Simulation summary

[r²SCAN] MgHg₆Se₅Te₂ in #160, -2.4% biaxial strain in the (0001) plane: strain normal to the (0001) plane = 2.168 %
[HSE06+D3] TeCl₃ in #8, at 4 GPa (remark: without LO-TO splitting): highest zone-center phonon = 344 cm⁻¹